Computed values

formula  space group  system  method  remark  solute–vacancy binding energy (positive = attractive) [eV]
RuAl  Pm-3m  Zn diffusion by exchange with a vacancy, on Ru's site, paired with a vacancy of Ru  PBEsol on r2SCAN geometries  not checked against measurements  0.25
NiAl  Pm-3m  Li migration by the vacancy mechanism, on Ni's site, paired with a vacancy of Ni  PBEsol on r2SCAN geometries  not checked against measurements  0.06